First-principles data

Y3Cu2In3 [P-62m], (10-10) surface, 6.5 Å film | DFT-LDA (remark: doubtful: it includes the strain energy of another functional's geometry) | surface formation energy: 1.56 J m⁻²
CaFeC(101) slab [P4/nmm], 12.6 Å slab | HSE12s (remark: doubtful: it includes the strain energy of another functional's geometry) | surface formation energy: 1.21 J m⁻²
Fe3Co2Pt4 [C2/m], (001) surface, 15.0 Å film | BEEF-vdW (remark: doubtful: it includes the strain energy of another functional's geometry) | surface formation energy: 2.05 J m⁻²
CsAuSe3(110) slab [C2/c], 11.0 Å slab | PBEsol+D3(BJ) (remark: doubtful: it includes the strain energy of another functional's geometry) | surface formation energy: 0.32 J m⁻²
Ti2Co2Cu [P4/mbm], (101) surface, 10.5 Å film | HSE06 hybrid DFT (remark: doubtful: it includes the strain energy of another functional's geometry) | surface formation energy: 2.35 J m⁻²
ScZr3Cu4(110) slab [P4/mmm], 6.8 Å slab | SevenNet-0 (machine-learned potential) | surface formation energy: 1.31 J m⁻²
CoPt3 [Pmmm], (110) surface, 6.6 Å film | HSE06 hybrid DFT (remark: doubtful: it includes the strain energy of another functional's geometry) | surface formation energy: 1.57 J m⁻²
WRuCu2Al6(010) slab [Amm2], 8.5 Å slab | r2SCAN meta-GGA | surface formation energy: 1.48 J m⁻²
Y4BiTe3(100) slab [I4/mmm], 6.1 Å slab | MACE-MPA-0 (machine-learned potential) | surface formation energy: 0.28 J m⁻²
TiPdSi [P-62m], (10-10) surface, 3.7 Å film | r2SCAN meta-GGA | surface formation energy: 2.13 J m⁻²
Sc2Pd2Sn(100) slab [P4/mbm], 3.7 Å slab | r2SCAN+SOC (remark: doubtful: it includes the strain energy of another functional's geometry) | surface formation energy: 1.40 J m⁻²
Mg2Si [Fm-3m], (111) surface, 14.6 Å film | r2SCAN meta-GGA | surface formation energy: 0.68 J m⁻²
Zr2IrZn(010) slab [P21/m], 8.6 Å slab | SG4 (remark: doubtful: it includes the strain energy of another functional's geometry) | surface formation energy: 2.01 J m⁻²
CaZnPb(10-10) slab [P63mc], 12.2 Å slab | DFT (PBEsol) | surface formation energy: 1.06 J m⁻²
ordered NiGa0.8Al0.2(101) slab [P4/mmm], 8.5 Å slab | HSE06 hybrid DFT (remark: doubtful: it includes the strain energy of another functional's geometry) | surface formation energy: 2.03 J m⁻²
Ta2NbRu2Cu(110) slab [P4mm], 4.3 Å slab | HSE06 hybrid DFT (remark: doubtful: it includes the strain energy of another functional's geometry) | surface formation energy: 2.31 J m⁻²
SrPd2P4(100) slab [I4/mmm], 6.9 Å slab | DFT (PBEsol) | surface formation energy: 0.67 J m⁻²
InSn5 [Cmmm], (010) surface, 21.6 Å film | DFT (PBEsol) (remark: doubtful) | surface formation energy: 0.50 J m⁻²
AuCu4(110) slab [I4/m], 12.4 Å slab | HSE06 hybrid DFT (remark: doubtful: it includes the strain energy of another functional's geometry) | surface formation energy: 1.44 J m⁻² [experimental value: Cu0.8Au0.2 (alloy): mean surface energy = 1.16 J/m² (1123 K)]
Rh5Cu(010) slab [C2/m], 3.8 Å slab | WC (remark: doubtful: it includes the strain energy of another functional's geometry) | surface formation energy: 2.74 J m⁻²
Ta3Zn2N(001) slab [P4132], 6.9 Å slab | DFT (PBEsol) | surface formation energy: 3.01 J m⁻²
Sc4AsS3 [I4/mmm], (100) surface, 13.1 Å film | HSE06 hybrid DFT (remark: doubtful: it includes the strain energy of another functional's geometry) | surface formation energy: 0.58 J m⁻²
SrFeO6I(11-20) slab [P312], 7.8 Å slab | r2SCAN+rVV10 (remark: not the ground state; doubtful: it includes the strain energy of another functional's geometry) | surface formation energy: 1.10 J m⁻²
hafnium digermanide (HfGe2) [Cmcm], (110)-oriented surface, 7.3 Å slab | MACE-MPA-0 (machine-learned potential) | surface formation energy: 1.58 J m⁻²